[PBEsol] Co2LuB2 (Fddd): formation energy = -0.56 eV per atom
[r2SCAN] ScGd3O (Pm-3m), (001) in-plane biaxial strain of +1.2% (remark: not the ground state): volume = 24.8 Å³ per atom
[PBEsol] Al3P2As (C222): lowest optical phonon at the zone centre (negative if imaginary) = 100.0 cm⁻¹, mean electronic relative permittivity = 8.691, mean lattice thermal conductivity at 300 K = 36.41 W/(m K), mean lattice thermal conductivity at 300 K with a single isotope of each element = 36.41 W/(m K), long-wavelength refractive index (mean over directions) = 2.948
[PET-MAD-S 1.6+D3(BJ) (machine-learned potential)] Cd5ZnSe3STe2 (Cm): shear modulus (Hill average) = 15.40 GPa, Young's modulus (Hill average) = 41.82 GPa, highest zone-centre vibration of the computed cell = 263.7 cm⁻¹, energy of mixing from Cd5ZnSe4Te2 and Cd5ZnS4Te2 in the Cm structure = 1.218 meV/atom, Poisson's ratio (Hill average) = 0.358, longitudinal speed of sound in a polycrystal = 3.539 km/s
[r2SCAN+D3(BJ)-ATM] BeZn3S4 (P-43m): lowest optical phonon at the zone centre (negative if imaginary) = 96.68 cm⁻¹, mean electronic relative permittivity = 5.330, long-wavelength refractive index (mean over directions) = 2.309, birefringence (extraordinary less ordinary index) = 0.000
[MACE-MPA-0 (machine-learned potential)] Ge4CuSSe4 (R3m): formation energy = -0.20 eV per atom
[PBEsol] ZrBaN2 (I-42d): formation energy = -1.36 eV per atom
[PET-OMat-S (machine-learned potential)] LaGe5 (Immm) (remark: without LO-TO splitting): highest zone-center phonon = 205 cm⁻¹